Simulation summary

Q: What does r2SCAN on HSE06 geometries give for the Zn_{Al}–V_{O} center in α-aluminum(III) oxide (space group R-3c, #167) (charge 0, spin 1/2, about C1 symmetry, nucleus: Zn with 4 O at 1.96 to 2.17 Å, part of the defect and with the most spin) (remark: the isotropic part lacks core polarization)?
A: The isotropic part of the zinc-67 hyperfine coupling is 224 MHz and the ⁶⁷Zn dipolar hyperfine coupling T (A∥ = a_iso + 2T) is 11.7 MHz.

Q: What does TASK give for an O vacancy near the interface of SiO2 on Si(001) (model 3) (0.4 Å into the amorphous SiO2 from interface 1) (remark: one site in one model; shallow levels aren't counted)?
A: The stable charge q for EV ≤ EF ≤ EC of Si is 0.00 e.

Task: estimate the PBEsol result for La-V co-doped m-HfO₂ (P21/c), 9.38 cat% La and 9.38 cat% V (zero external stress, random alloy modelled by one Hf₂₆La₃V₃O₆₄ SQS) (remark: not checked against measurements).
Answer: average high-frequency dielectric constant ε∞ 5.35

Q: What does ωB97X-D3(BJ) give for a gas-phase intermediate on the protolysis route from SiCl(NH₂)₃ + NH₃ to Si(NH₂)₄ + HCl (singlet PES, new Si–N bond alongside the initial H–N bond, without any other reacting bonds)?
A: The relative entropy at 298 K and 1 bar (vs. separated reactants) is -155.9 J/(mol K) and the q_Hirshfeld (first reactant fragment) is -0.28 e.

Task: estimate the ωB97M-V/SMD//B3LYP-D4 result for the second activated complex formed as HF splits the germanium–silicon bond of GeH₂(SiH₃)-SiH₃ (a cluster mimicking SiGe) in aqueous solution (1 further explicit water, etchant at 1 mol/L, direct path with no adduct; at this point: H transfer).
Answer: partial charge on the central Ge from IAO population analysis 0.70 e and leaving Si atom charge (IAO) -0.34 e

Task: estimate the HSE06 on r2SCAN geometries result for a Zn atom (bonded to 4 O; 3.73 Å from the defect) at an O vacancy holding two H (charge +2; as one H on metal and a hydroxyl; the missing O was bonded to 2 In and 2 Zn; nearest metals Zn at 1.9 Å, Zn at 1.9 Å, In at 2.6 Å, In at 2.9 Å and Zn at 3.3 Å) in amorphous In-Zn-O with In:Zn = 1:5 (remark: such values missed their lab check; a learned potential made the glass).
Answer: zinc-67 quadrupolar coupling C_Q 37.7 MHz

Q: What does r2SCAN+rVV10 give for a lone Mo adatom on biaxially stretched single-layer WS₂ (3% tensile strain) (remark: this method missed its lab check on barriers; the adatom is metastable, as it's lower once it enters or rearranges the surface; it may sink or react before it hops; assumes that the spin changes freely along the path)?
A: The ΔE_hop, easy direction is 1.262 eV.

Task: estimate the r2SCAN+rVV10 result for the reaction Si-O + HCl → Si-Cl + H-O of one molecule with one Si-O bond in amorphous Si₄₀O₇₀ (SiOₓ, x = 1.75) (at the top of the reaction barrier for one typical 1.62 Å bond, first shell of attacked Si: 4 O, of departing O: 2 Si, starting angle at O 127°) (remark: the glass is a bond-switching model).
Answer: r(Si_attacked–O_leaving) 1.82 Å, distance between the attacked Si and the Cl of the molecule 2.46 Å, Cl(molecule)–H(transferred) distance 1.81 Å and distance d(O–H) between the leaving and transferred atoms 1.03 Å

Q: What does HSE06-D3(BJ)//r2SCAN+rVV10 with a CCSD(T) cluster correction give for the etch step (*O)3SiF + HCl(g) + NH3(g) → (*O)2SiClF + *OH + NH3(g) (HCl breaking the Si-O back bond, with NH3 as the proton's relay) on α-cristobalite SiO2(101) with 4.9 single silanols per nm² (1.63 nm² cell) (remark: not checked against measurements; the product is barely a minimum)?
A: The energy of the adsorbed products relative to the separated reactants is 0.35 eV.

Q: What does LC-ωPBE-D3(BJ)/SMD//B3LYP-D4 give for aqueous cleavage of the Si-C bond of Si(OH)F₂-CH₂SiH₃ (a cluster model of SiC or SiCO) by two HF molecules (extra explicit H2O: 3, etchant: 1 mol/L, preassociated, mechanism: associative, path: alternative to lowest found) (remark: this method missed its lab check)?
A: The overall free-energy barrier ΔG‡ (25 °C, largest climb from the reactants or any earlier minimum) is 148.2 kJ mol⁻¹.

Task: estimate the r2SCAN-D4/SMD//B3LYP-D4 result for Si-Si scission by OH⁻(aq) (Si model cluster: SiF₃-SiH₂SiH₃) (explicit solvation by 3 further H2O, 1 mol dm⁻³ etchant, by an associative mechanism) (remark: this method missed its lab check).
Answer: Gibbs energy ΔG of the post-reactive complex relative to the reactants at infinite separation (25 °C) -166.9 kJ mol⁻¹

Q: What does DD-r2SCAN give for Cu on Ga's site next to Si on As's site in zinc-blende GaAs (space group F-43m) (in its lowest form at each charge)?
A: The lowest eigenvalue of the elastic dipole tensor in charge state -1, with the Fermi level at the VBM (positive for lattice expansion) is -12.3 eV, the intermediate principal value of the elastic dipole tensor (positive = expansive) for charge state -1, Fermi level at the VBM is 1.2 eV and the largest elastic dipole eigenvalue at charge -1, Fermi energy at the valence-band maximum (positive if the lattice expands) is 1.2 eV.

Task: estimate the r2SCAN result for Mn migration by the interstitial mechanism in Ti2CN (space group I41/amd) (an ordered alloy) (remark: not checked against measurements).
Answer: activation energy for migration in the [100] direction 0.26 eV, migration barrier in all three dimensions 1.07 eV and transition-state solution energy of Mn, highest saddle, vs. elemental bulk Mn 7.09 eV

Task: estimate the rev-vdW-DF2 result for an ordered monolayer of the alcohol C18H38O (R-OH → RO* + ½ H2, R = octadecyl) on bare Ta(110) (5.21 molecules per nm², 2 per cell) (remark: not checked against measurements).
Answer: grafting energy per molecule from the vapour onto the ungrafted surface (favourable when negative) -3.57 eV, areal reaction energy ΔE/A (uncoated surface and gas as reference, ΔE < 0 favorable) -18.6 eV/nm² and bare-substrate work function 5.07 eV

Task: estimate the HSE06 on r2SCAN geometries result for an O atom (bonded to 3 Ga; 3.85 Å from the defect) at interstitial H (charge -1; as a hydroxyl; nearest metals Ga at 2.4 Å, In at 2.6 Å, Ga at 2.6 Å, Ga at 2.9 Å and In at 3.2 Å) in amorphous In-Ga-O with In:Ga = 1:5 (remark: such values missed their lab check; a learned potential made the glass; metals trap two of the electrons, and in HSE06 such forms are almost never as stable as charge +1; includes a lasting rearrangement of the glass).
Answer: oxygen-17 quadrupolar coupling C_Q 6.97 MHz

Q: What does PBEsol on r2SCAN geometries give for vacancy-mediated migration of In in Ti₃SiC₂ (titanium carbosilicide) (space group P6₃/mmc, #194) (substitutional on the Si site, paired with V_Si) (remark: not checked against measurements; activation energies built on it missed their lab check)?
A: The Em in the (001) plane is 0.93 eV and the E_saddle,max (solute hops) − E_min (solute–vacancy pair) is 0.93 eV.

Q: What does HSE06 give for In on Hf's site next to N on O's site in monoclinic HfO2 (space group P21/c) (charge -1, spin 1/2, on the O site with 3 Hf at a mean 2.08 Å, about C1 symmetry, nucleus: O with 4 Hf at 2.14 to 2.26 Å, 2.99 Å from the atom with the most spin) (remark: this charge is never the stable one)?
A: The oxygen-17 hyperfine interaction tensor eigenvalue closest to zero is -2.57 MHz, the intermediate-magnitude principal value of the ¹⁷O hyperfine tensor is -2.60 MHz, the ¹⁷O principal hyperfine coupling constant (largest in magnitude) is -9.30 MHz and the core contribution to the ¹⁷O Fermi contact term is 1.56 MHz.

Q: What does HSE06 on r2SCAN geometries give for an O atom (bonded to 4 Zn; 3.05 Å from the defect) at an O vacancy (charge 0; the missing O was bonded to 4 Zn; nearest metals Zn at 1.4 Å, Zn at 1.4 Å, Zn at 1.7 Å, Zn at 3.1 Å and Zn at 3.4 Å) in amorphous Ga-Zn-O with Ga:Zn = 1:2 (remark: such values missed their lab check; a learned potential made the glass)?
A: The oxygen-17 quadrupolar coupling C_Q is 1.61 MHz.

Q: What does r2SCAN give for the Zr_{Y}–V_{O} center in cubic yttrium sesquioxide (space group Ia-3, #206) (lowest-energy structure taken separately for each charge) (remark: the supercell may bias an open shell's anisotropy; not checked against measurements)?
A: The minimum dE_f/dε over defect orientations for biaxial tensile strain in the (001) plane, charge state 0 is 17 meV/%, the maximum dE_f/dε over defect orientations for biaxial tensile strain in the (001) plane, charge state 0 is 34 meV/%, the rate of change of the formation energy with uniaxial-stress tensile strain along [110], q = 0, lowest value over orientations is -7 meV/% and the highest slope of formation energy vs. tensile strain among defect orientations, uniaxial stress along [110], charge 0 is 35 meV/%.

Task: estimate the PBEsol on HSE06 geometries result for Mg on B's site next to Si on B's site in h-BN (space group P63/mmc) (at the measured lattice, charge +1, spin 1/2, about C1 symmetry, nucleus: N with 1 B at 1.39 Å, 1 Si at 1.63 Å and 1 Mg at 1.97 Å, 2.6 Å from the atom with the most spin).
Answer: ¹⁴N isotropic hyperfine coupling constant 22.1 MHz, axial part b of the ¹⁴N hyperfine interaction (A∥ = a_iso + 2b) 6.90 MHz, quadrupolar coupling constant CQ for nitrogen-14 -1.16 MHz and net unpaired spin inside the atomic Voronoi polyhedron 0.141 electrons

Q: What does r2SCAN give for the B_{Al}–Y_{Al} center in wurtzite aluminium nitride (space group P6₃mc, #186) (lowest-energy structure taken separately for each charge) (remark: not checked against measurements)?
A: The V_rel (q = -1, EF = VBM) is 8.7 Å3, the relaxation volume of the defect with charge -1, electron chemical potential at the CBM is 2.0 Å3, the dΔE_f/dε for (001) in-plane biaxial strain (positive in tension), q = -1, εF = 0 at the VBM is -416 meV/%, the dE_f/dε for uniaxial stress ∥ [100] (ε > 0 in tension, q = -1, EF = E_VBM, min. over orientations) is -208 meV/% and the upper limit over orientations of the formation energy vs. tensile strain slope, uniaxial stress along [100], charge -1, Fermi energy at the valence band edge is -29 meV/%.

Q: What does LDA on r2SCAN+rVV10 geometries give for an unsupported ultrathin film of rutile-phase GeO₂ (P42/mnm) consisting of 4 cation planes parallel to (110) ((2×1) cell, 4 HF(ads)/36 Å² on each side) (remark: not checked against measurements)?
A: The E_surf (mean of both faces, relative to the crystal and free HF at 0 K) is -1.23 J/m², the ΔE vs. bulk rutile (P42/mnm) + free HF at 0 K is -343.0 meV per cation and the adsorption energy per HF relative to the bare film (negative if favorable) is -1.399 eV.

Task: estimate the r2SCAN result for the B_{Ga}–In_{Ga} center in hexagonal gallium mononitride (charge +1, C1 symmetry, local vibrational mode: the 9th highest of 9, in a phonon gap).
Answer: squared amplitude of the normalised mass-weighted eigenvector on one N atom at a distance of 1.55 Å from the defect B 0.25, kinetic energy distribution (KED) fraction for the B atom in the defect 0.20, squared amplitude of the normalised mass-weighted eigenvector on one N atom at a distance of 1.52 Å from the defect B 0.18 and squared amplitude of the normalised mass-weighted eigenvector on one N atom at a distance of 1.51 Å from the defect B 0.17

Q: What does r2SCAN+rVV10 give for sphalerite-type AlN with Sr and Hf occupying 4.17% and 4.17% of the cation sublattice, respectively (zero external stress, random alloy modelled by one Al₄₄Sr₂Hf₂N₄₈ SQS) (remark: not checked against measurements)?
A: The lattice constant a is 4.435 Å.

Task: estimate the r2SCAN+rVV10//rev-vdW-DF2 result for RuO4 adsorbed on Ru/Si-terminated CsCl-type RuSi(110) precovered with 7.2 CH3 per nm² (slab cell with a surface area of 0.97 nm²) (remark: the same calculation in rev-vdW-DF2 missed its lab check on clean surfaces; the surface itself rearranges; an adsorbed state may be short-lived).
Answer: adsorption energy (negative values indicate binding) -5.17 eV and E_ads − E_ads(clean surface), positive if weaker 0.27 eV

Task: estimate the harmonic transition-state theory on optB88-vdW//rev-vdW-DF2 result for the reaction MoH2(NH3)Cp2* → MoH2Cp2* + NH3* on Mo/N-terminated β-Mo2N(001) (remark: the same calculation in rev-vdW-DF2 missed its lab check on barriers; an adsorbate's ring lies on the surface, and has nearly left its metal; the program warned about an electronic state; the barrier may be far too high, as the path may not begin at the reactant's lowest pose).
Answer: log10 of the site-normalized backward rate constant in s⁻¹ at unit coverages, 300 °C -3.7

Task: estimate the r2SCAN result for an In atom (bonded to 7 O; 3.65 Å from the defect) at an O vacancy with one H 2.1 Å away (charge -1; as H on metal; the missing O was bonded to 3 In; the metals nearest to the vacant site are In at 1.6 Å, In at 1.8 Å, In at 2.1 Å, In at 3.6 Å and In at 3.8 Å) in a-In₂O₃ (remark: not checked against measurements; a learned potential made the glass; it may ionize in a larger cell; metals trap two of the electrons, and in HSE06 such forms are almost never as stable as charge +1; without the cell's charged background, about 0.2 eV higher per unit of positive charge; with the core hole its sign may differ).
Answer: initial-state ΔBE(In 1s) vs. the In mean in the defect-free film 0.03 eV and In 1s binding energy shift without final-state effects, relative to the same atom in the absence of the defect 0.02 eV

Q: What does HSE06 give for the Hf_{Al}–Sr_{La} center in rhombohedral lanthanum aluminium oxide (space group R-3c, #167) (lowest-energy structure taken separately for each charge) (remark: rough, as the host's stress is far from linear; the supercell may bias an open shell's anisotropy; not checked against measurements)?
A: The shift of the defect formation energy on -1.5% hydrostatic volume change, q = +2, Fermi level pinned at the valence band maximum is 335 meV, the shift of the defect formation energy on +1.5% hydrostatic volume change, q = +2, Fermi level pinned at the valence band maximum is -326 meV, the change in defect formation energy at +2% biaxial strain in the (001) plane for charge state +2, with the Fermi level at the VBM is -616 meV and the formation enthalpy change of the defect in charge state +2 with uniaxial loading along [100] to +1% strain, preferred orientation, Fermi energy at the valence-band edge is -43 meV.

Q: What does LAK with a full core hole on r2SCAN geometries give for an O atom (of a hydroxyl; neighbours In at 2.18 Å (which has 6 O), In at 2.19 Å (6 O); H at 0.970 Å; 0.97 Å from the defect) at interstitial H (charge +1; as a hydroxyl; nearest metals In at 2.7 Å, In at 2.8 Å, Zn at 2.9 Å, Zn at 2.9 Å and Ga at 3.1 Å) in non-crystalline In–Ga–Zn oxide with [In]:[Ga]:[Zn] = 1:1:2 (remark: such values missed their lab check; a learned potential made the glass)?
A: The O K-edge XAS onset shift vs. the same atom in the defect-free structure is 1.94 eV and the shift in the center of gravity of the O K-edge absorption relative to the same atom without the defect is 0.86 eV.

Task: estimate the DLPNO-CCSD(T)/CBS//B3LYP-D4 plus ωB97M-V/SMD solvation result for aqueous-phase silicon–nitrogen bond scission by two HF in silicon nitride modeled as the Si(NH₂)F₂-NHSiH₃ cluster (extra explicit H2O: 3, etchant: 1 mol/L, preassociated, mechanism: associative) (remark: this method missed its lab check; no saddle was found, so a constrained structure stands in for it).
Answer: ΔG_TS4 relative to the sum of the isolated reactants (Si-N scission, T = 25 °C) -72.3 kJ mol⁻¹

Q: What does ωB97M-V//ωB97X-D3(BJ) give for the post-reactive complex in the gas-phase abstraction reaction of O atoms with RhH(PF₃)₄ to give Rh(PF₃)₄ and OH (spin triplet) (remark: not checked against measurements)?
A: The H(298 K) − ΣH(free reactants, 298 K) is -120.0 kJ mol⁻¹.

Task: estimate the DD-PBE0 on r2SCAN geometries result for an extra Ge atom in phosphosilicate glass with one P to eight Si (mean over cells' lowest sites) (remark: not checked against measurements; the glass is a bond-switching model).
Answer: ε(2+/3+) − Ev 1.27 eV and ε(0/2+) − Ev 5.15 eV